[ωB97M-V//r2SCAN+rVV10] HNMe2 adsorbed on a free monolayer of h-BN, not dissociated, surface concentration 0.74E14 cm-2 (remark: not checked against measurements): binding energy to the surface (negative if bound) = -0.37 eV
[DFT-r2SCAN] underdense amorphous InGaZnO4 of density 5.53 g/cm³, O atom (bonded to 2 In and 1 Zn; 3.87 Å from the defect) at an O vacancy (charge 0; the missing O was bonded to 3 In; nearest metals In at 1.8 Å, In at 2.3 Å, In at 2.3 Å, Ga at 3.6 Å and Zn at 3.6 Å) (remark: not checked against measurements; a learned potential made the glass; with the core hole its sign may differ): O 1s BE shift (initial state only) vs. mean O BE of the defect-free film = -0.75 eV, initial-state contribution to the O 1s binding energy shift, referenced to the same atom with no defect present = -0.34 eV
[r2SCAN with half a core hole] amorphous oxide with a metal composition of In:Ga:Zn = 10:1:1, O atom (neighbours Ga at 1.85 Å (which has 4 O), In at 2.04 Å (5 O), In at 2.22 Å (5 O); 2.87 Å from the defect) at an O vacancy (charge +2; the missing O was bonded to 3 In; nearest metals In at 2.3 Å, In at 2.5 Å, In at 3.0 Å, In at 3.2 Å and In at 3.5 Å), spectral broadening 1 eV, measured ZnO peak used as the energy calibration standard (remark: not checked against measurements; a learned potential made the glass): O K-edge absorption cross section at the 1st of 2 peaks = 0.76 Mb, O K-edge XAS intensity at the top of peak 2 of 2 (as a cross section) = 0.87 Mb
[r2SCAN+rVV10] Ru(0001) + 1.0 F nm⁻² (terrace), etch step *RuO + *F → RuOF(g) (the Ru is an adatom, and takes F from the terrace), A = 1.01 nm² per surface cell (remark: not checked against measurements; the open-shell product is less sure): reaction energy to the separated products = 4.79 eV
[DFT-HSE06] zinc-blende GeSi, iridium at the germanium position: dNN(Ir–Si) at q = -1 = 2.27 Å, Ir displacement from the ideal lattice site, charge state -1 = 0.25 Å
[r2SCAN+rVV10] wurtzite GaN with Ge on 6.25% of the cation sites and compensating vacancies on 2.08% of the cation sites, stress-free, one quasi-random Ga44Ge3N48 cell (remark: the same calculation in HSE06 missed its lab check): computed bandgap energy (counting any defect levels) = 1.19 eV
[RPBE//PBE0-D3(BJ)] gas-phase reaction Al(N(CH3)2)2(EtCp) → Al(cyclo[C(CH2CH2)CHCHCHCH])(N(CH3)2) + HN(CH3)2 (remark: not checked against measurements): reaction enthalpy ΔrH at T = 298 K = 81.5 kJ mol⁻¹
[B2GP-PLYP-D3(BJ)//ωB97X-D3(BJ)] gaseous TiCpF2⁻, triplet, anion of: (cyclopentadienyl)difluorotitanium (remark: the singlet is spin-contaminated, so the true gap may differ much; a ground state's spin is unsure): E(singlet) − E(triplet) = 0.14 eV
[DFT-r2SCAN] alpha-quartz silicon dioxide (P3221), fluorine at the oxygen position, charge +1, atom: Si with 3 O at 1.57 to 1.58 Å and 1 F at 1.77 Å, 1.8 Å from the defect: ground-state Bader charge of Si = 3.23 e, Bader charge difference Δq of Si (defective minus pristine crystal) = 0.00 e
[r2SCAN ΔSCF on r2SCAN+rVV10 geometries] bare Co(0001) surface, Br atom (bonded to 3 Co of the surface) of reacted HBr (split into Br (on Co) and H (on Co)), at a coverage of 1.19/nm² (remark: other products may be lower): Br 3d5/2 core-level binding energy relative to EF (calibrated against one experimental peak) = 69.02 eV
[HSE06 at r2SCAN's lattice] HfZrO4 (Pc), C on O's site next to C on O's site, polar orthorhombic phase, Hf and Zr in alternate (001) planes, charge 0, at a 4-fold site of O, C1 symmetry, local vibrational mode: the only one, mainly a stretch of C-C (remark: its lab check passed, but had no case like this): harmonic wavenumber = 1437 cm^-1
[r2SCAN + T-matrix and Boltzmann transport] cassiterite (stannic oxide), scandium at the tin position, charge state -1, free-carrier scattering neglected, defect concentration 1 × 10²⁰ cm⁻³, T = 300 K, RTA (remark: this method missed its lab check on dopants that give free carriers; the defect's scattering is probably a little low): frequency up to which the spectral thermal conductivity integrates to 50% of κ_lat = 2.8 THz, phonon MFP Λ at κ_cum/κL = 50% = 81 nm
[DD-PBE0 on HSE06 geometries] anatase TiO2 (I41/amd), Cu on Ti's site, charge -2, spin 1/2, about C2v symmetry, nucleus: O with 2 Ti at 1.83 to 1.84 Å and 1 Cu at 2.24 Å, 2.24 Å from the atom with the most spin: ¹⁷O Fermi contact term = -4.45 MHz, electron–nuclear dipolar coupling constant T for ¹⁷O (A∥ = A_iso + 2T) = -3.07 MHz, ¹⁷O CQ = 0.98 MHz, spin density integrated over the atom's Voronoi cell = 0.012 electrons
[r2SCAN+rVV10//rev-vdW-DF2] HBr adsorbed on Mo(110) already carrying 6.2 I adatoms per square nanometre, lateral cell area: 1.12 nm² (remark: the same calculation in rev-vdW-DF2 missed its lab check on clean surfaces): ΔE_ads (negative for stable adsorption) = -0.27 eV, adsorption energy difference from the bare surface (positive if weaker) = 0.31 eV
[HSE06-D3//r2SCAN+rVV10] BCl3 on am-HfO2 with a surface OH concentration of 6.7×10¹⁴ cm⁻², not dissociated, surface concentration 0.84E14 cm-2 (remark: not checked against measurements; one small patch, and a learned potential made the glass; a bond of the surface opens): binding energy to the surface (negative if bound) = -2.41 eV
[DFT-r2SCAN] gallium(III) arsenide, complex of nitrogen at the arsenic position and silicon at the gallium position, defect charge of -1 (remark: such values missed their lab check, which had only other elements; one k-point can split like atoms by about 0.3 eV): initial-state Ga 2p core-level binding-energy shift relative to the perfect crystal, averaged over 2 atoms 2.9 Å from the defect center = -0.13 eV, initial-state Ga 2p BE shift vs. pristine bulk (one atom, 3.0 Å from defect center) = -0.33 eV, initial-state Ga 2p core-level binding-energy shift relative to the perfect crystal, averaged over 2 atoms 4.1 Å from the defect center = -0.45 eV, initial-state Ga 2p core-level binding-energy shift relative to the perfect crystal, averaged over 2 atoms 4.2 Å from the defect center = -0.31 eV, initial-state Ga 2p core-level binding-energy shift relative to the perfect crystal, averaged over 2 atoms 4.8 Å from the defect center = 0.08 eV, initial-state Ga 2p BE shift vs. pristine bulk (one atom, 4.9 Å from defect center) = -0.47 eV
[PBE0-D3(BJ)/SMD//B3LYP-D4 with 12 explicit outer waters] complexation equilibrium [Ca(H2O)8]²⁺ + C2H4NO2⁻ ⇌ [Ca(C2H4NO2)(H2O)5]⁺ + 3 H2O in water, ligand, in any protonation state: glycinate (remark: the same calculation in ωB97M-V/SMD missed its lab check; the method's mean absolute error on like measurements is 2.2 log units): log10 of the association constant at 25 °C = 3.6
[RPBE] Σ29(520)[001] STGB in a bicrystal of fcc Cu (remark: not checked against measurements): work of separation, W_sep = 1.93 J/m²
[r2SCAN+rVV10] wurtzite AlN alloyed with Mg and Hf at 12.5% and 12.5% of the cation sites, respectively, fully relaxed, single Al36Mg6Hf6N48 SQS: mass density = 4.441 g/cm^3, effective polar optical phonon frequency in the plane normal to c = 627 cm^-1, effective frequency of polar phonons polarised along c = 506 cm^-1
[r2SCAN+rVV10 with PBEsol's Born charges and ε∞] RP-structured Ca3Hf2O7, stress-free, space group Cmc21, the ideal Ruddlesden-Popper cell's axes a ≤ b, single domain at 0 K and fixed strain (remark: not checked against measurements): εa(0) = 21.0, b-axis static k value = 21.0, static dielectric constant along c = 18.0
[ωB97X-D3(BJ)] transition state of the gas-phase reaction Al(CH3)3 + Si(OH)3(Si(OH)3) → Al(Si(OH)3)(CH3)2 + Si(OH)3(CH3), singlet path, step 2 of 2; second reactant: a molecular model of an oxygen vacancy, which is an Si-Si bond; surface modeled: silica (remark: another of the model's groups binds in the highest saddle, which may lie too low): Si–C distance (bond formed in the reaction) = 1.89 Å, Si–C Mayer BO (bond made in the reaction) = 1.08
[r2SCAN + a Boltzmann size-effect model] CaGe2Ni2 (I4/mmm), (110)-oriented single crystal, current direction [1-10], completely diffuse boundary scattering at the surfaces (remark: not checked against measurements; its bulk resistivity comes from a calculation that missed its lab check): square-wire resistivity at 295 K and 5 nm linewidth = 34.9 μΩ cm, square-wire resistivity at 295 K and 10 nm linewidth = 27.2 μΩ cm, square-wire resistivity at 295 K and 20 nm linewidth = 23.3 μΩ cm
[LAK on r2SCAN geometries] amorphous In-Ga-Zn oxide (In:Ga:Zn = 1:1:2), In atom (bonded to 6 O at 2.10 to 2.31 Å), defect-free, quenched sample 6 (remark: such values missed their lab check, which had only other elements; a learned potential made the glass): indium-115 quadrupolar coupling C_Q = 314 MHz
[ωB97M-V//ωB97X-D3(BJ)] the gas-phase dissociative ionization e⁻ + VO(OH) → V(OH) + O⁺ + 2 e⁻ (remark: not checked against measurements): thermodynamic energy threshold E_thr at 0 K = 20.11 eV